First-principles data

CsNaLiSb (P21/m) / LDA / electron band mass: 0.17 m_0
C<sub>6</sub>H<sub>4</sub>S<sub>4</sub> (P2<sub>1</sub>/c), at 3 GPa / rVV10 (remark: doubtful) / electron band mass: 1.20 m_0
La2YIn3S6 (C2/m), +2.25% biaxial strain in the (010) plane, other dimensions held / r²SCAN (remark: doubtful) / electron band mass: 1.88 m_0
Kr (Fm-3m), at 2 GPa / MS0 / electron band mass: 0.43 m_0 [experiment: Kr (solid, Fm-3m) at ambient pressure: electron mass 0.5 m_e (from Wannier series of methyl iodide impurity, impurity absorption spectra)]
PbCl2-type CdF<sub>2</sub>, lattice fixed to that of CaF<sub>2</sub> / r²SCAN / electron band mass: 0.36 m_0 [experiment: unstrained CdF2 (Fm-3m): electron mass 0.4 m_e]
B<sub>7</sub>NP<sub>6</sub> (I-4m2) / r2SCAN-L / electron band mass: 0.36 m_0
CO<sub>2</sub> phase I, at 4 GPa / r2SCAN-L / electron band mass: 0.79 m_0
NiWO4 (P2/c) / GGA-PBEsol / electron band mass: 0.84 m_0
BScN2 (P-3m1) / HLE16 / electron band mass: 1.11 m_0
Li<sub>2</sub>ZnBr<sub>2</sub>I<sub>2</sub> (P1), under uniaxial strain of -1% in the [010] direction / SG4 / electron band mass: 0.38 m_0
AgBiSiSe<sub>4</sub> (I-4) / r2SCAN-L / electron band mass: 0.53 m_0
zinc-blende Si<sub>0.5</sub>Ge<sub>0.5</sub>, under uniaxial strain of +1% in the [001] direction / rSCAN / electron band mass: 0.27 m_0